DFT results

Q: What does DFT-r2SCAN give for TaW4Mo (space group P21/m)?
A: The absorptive part of the interband relative permittivity at 3 eV is 21 and the absorptive part of the interband relative permittivity at 5 eV is 21.

Task: estimate the DFT-r2SCAN result for Ni2GaAs (space group P2_1/c).
Answer: absorptive part of the interband relative permittivity at 3 eV 15 and absorptive part of the interband relative permittivity at 5 eV 12

Q: What does DFT-r2SCAN give for Sc3RuSi3 (space group C2/m)?
A: The absorptive part of the interband relative permittivity at 3 eV is 14 and the absorptive part of the interband relative permittivity at 5 eV is 9.6.

Task: estimate the DFT-r2SCAN result for YMgAu2 (space group P4/mmm).
Answer: absorptive part of the interband relative permittivity at 3 eV 7.3 and absorptive part of the interband relative permittivity at 5 eV 7.9

Task: estimate the DFT-r2SCAN result for ScHfIr4Si2 (space group Amm2).
Answer: absorptive part of the interband relative permittivity at 0.5 eV 71, absorptive part of the interband relative permittivity at 0.75 eV 42, absorptive part of the interband relative permittivity at 1 eV 38, absorptive part of the interband relative permittivity at 1.25 eV 27, absorptive part of the interband relative permittivity at 1.5 eV 18 and absorptive part of the interband relative permittivity at 2 eV 15

Task: estimate the DFT-r2SCAN result for Cu5Au7Sn (space group Imm2).
Answer: absorptive part of the interband relative permittivity at 3 eV 9.3 and absorptive part of the interband relative permittivity at 5 eV 5.2

Task: estimate the DFT-r2SCAN result for FrGaGe (space group P-6m2).
Answer: absorptive part of the interband relative permittivity at 3 eV 11 and absorptive part of the interband relative permittivity at 5 eV 4.2

Q: What does DFT-r2SCAN give for YFe2Al (space group Pmma)?
A: The absorptive part of the interband relative permittivity at 3 eV is 14 and the absorptive part of the interband relative permittivity at 5 eV is 6.1.

Q: What does DFT-r2SCAN give for PtAuZn2 (space group Pmm2)?
A: The absorptive part of the interband relative permittivity at 0.5 eV is 33, the absorptive part of the interband relative permittivity at 0.75 eV is 35, the absorptive part of the interband relative permittivity at 1 eV is 38, the absorptive part of the interband relative permittivity at 1.25 eV is 18, the absorptive part of the interband relative permittivity at 1.5 eV is 9.7 and the absorptive part of the interband relative permittivity at 2 eV is 9.1.

Task: estimate the DFT-r2SCAN result for Mg2NiIr3Sn4 (space group P-4m2).
Answer: absorptive part of the interband relative permittivity at 3 eV 10 and absorptive part of the interband relative permittivity at 5 eV 7.1

Q: What does DFT-r2SCAN give for Ti8IrSi2 (space group C2/m)?
A: The absorptive part of the interband relative permittivity at 0.5 eV is 81, the absorptive part of the interband relative permittivity at 0.75 eV is 55, the absorptive part of the interband relative permittivity at 1 eV is 40, the absorptive part of the interband relative permittivity at 1.25 eV is 34, the absorptive part of the interband relative permittivity at 1.5 eV is 28 and the absorptive part of the interband relative permittivity at 2 eV is 22.

Task: estimate the DFT-r2SCAN result for Nb2Ni3Ru3 (space group Pmmm).
Answer: absorptive part of the interband relative permittivity at 0.5 eV 79, absorptive part of the interband relative permittivity at 0.75 eV 50, absorptive part of the interband relative permittivity at 1 eV 43, absorptive part of the interband relative permittivity at 1.25 eV 48, absorptive part of the interband relative permittivity at 1.5 eV 54 and absorptive part of the interband relative permittivity at 2 eV 45

Q: What does DFT-r2SCAN give for K2PaTeO6 (space group P4mm)?
A: The absorptive part of the interband relative permittivity at 3 eV is 2.0 and the absorptive part of the interband relative permittivity at 5 eV is 2.5.

Q: What does r²SCAN+rVV10 give for Ba2SrSnO (space group Imma)?
A: The absorptive part of the interband relative permittivity at 0.5 eV is 11, the absorptive part of the interband relative permittivity at 0.75 eV is 9.7, the absorptive part of the interband relative permittivity at 1 eV is 9.4, the absorptive part of the interband relative permittivity at 1.25 eV is 9.8, the absorptive part of the interband relative permittivity at 1.5 eV is 10 and the absorptive part of the interband relative permittivity at 2 eV is 10.

Task: estimate the DFT-r2SCAN result for NbV8W3 (space group P3m1).
Answer: absorptive part of the interband relative permittivity at 0.5 eV 47, absorptive part of the interband relative permittivity at 0.75 eV 44, absorptive part of the interband relative permittivity at 1 eV 44, absorptive part of the interband relative permittivity at 1.25 eV 41, absorptive part of the interband relative permittivity at 1.5 eV 40 and absorptive part of the interband relative permittivity at 2 eV 36

Task: estimate the DFT-r2SCAN result for BaNi2P4 (space group Fddd).
Answer: absorptive part of the interband relative permittivity at 0.5 eV 40, absorptive part of the interband relative permittivity at 0.75 eV 25, absorptive part of the interband relative permittivity at 1 eV 20, absorptive part of the interband relative permittivity at 1.25 eV 15, absorptive part of the interband relative permittivity at 1.5 eV 12 and absorptive part of the interband relative permittivity at 2 eV 13

Task: estimate the DFT-r2SCAN result for Pd4AgB (space group Immm).
Answer: absorptive part of the interband relative permittivity at 0.5 eV 76, absorptive part of the interband relative permittivity at 0.75 eV 75, absorptive part of the interband relative permittivity at 1 eV 48, absorptive part of the interband relative permittivity at 1.25 eV 34, absorptive part of the interband relative permittivity at 1.5 eV 26 and absorptive part of the interband relative permittivity at 2 eV 20

Task: estimate the DFT-r2SCAN result for LaAu4Ga2Al (space group R-3m).
Answer: absorptive part of the interband relative permittivity at 3 eV 14 and absorptive part of the interband relative permittivity at 5 eV 5.0

Task: estimate the DFT-r2SCAN result for Sr2PdSn2 (space group C2/m).
Answer: absorptive part of the interband relative permittivity at 0.5 eV 26, absorptive part of the interband relative permittivity at 0.75 eV 21, absorptive part of the interband relative permittivity at 1 eV 16, absorptive part of the interband relative permittivity at 1.25 eV 14, absorptive part of the interband relative permittivity at 1.5 eV 12 and absorptive part of the interband relative permittivity at 2 eV 14

Task: estimate the DFT-r2SCAN result for Ti8CuC4 (space group C2/m).
Answer: absorptive part of the interband relative permittivity at 3 eV 14 and absorptive part of the interband relative permittivity at 5 eV 9.4

Q: What does DFT-r2SCAN give for Co6AlSi (space group P4/mmm)?
A: The absorptive part of the interband relative permittivity at 0.5 eV is 41, the absorptive part of the interband relative permittivity at 0.75 eV is 22, the absorptive part of the interband relative permittivity at 1 eV is 13, the absorptive part of the interband relative permittivity at 1.25 eV is 16, the absorptive part of the interband relative permittivity at 1.5 eV is 22 and the absorptive part of the interband relative permittivity at 2 eV is 28.

Q: What does DFT-r2SCAN give for LaYCuZn (space group P4mm)?
A: The absorptive part of the interband relative permittivity at 0.5 eV is 67, the absorptive part of the interband relative permittivity at 0.75 eV is 51, the absorptive part of the interband relative permittivity at 1 eV is 34, the absorptive part of the interband relative permittivity at 1.25 eV is 24, the absorptive part of the interband relative permittivity at 1.5 eV is 17 and the absorptive part of the interband relative permittivity at 2 eV is 14.

Q: What does DFT-r2SCAN give for TiGaAl (space group I4_1/amd)?
A: The absorptive part of the interband relative permittivity at 0.5 eV is 63, the absorptive part of the interband relative permittivity at 0.75 eV is 44, the absorptive part of the interband relative permittivity at 1 eV is 37, the absorptive part of the interband relative permittivity at 1.25 eV is 33, the absorptive part of the interband relative permittivity at 1.5 eV is 26 and the absorptive part of the interband relative permittivity at 2 eV is 20.

Q: What does DFT-r2SCAN give for BaCaAu3 (space group Cmcm)?
A: The absorptive part of the interband relative permittivity at 3 eV is 6.5 and the absorptive part of the interband relative permittivity at 5 eV is 5.5.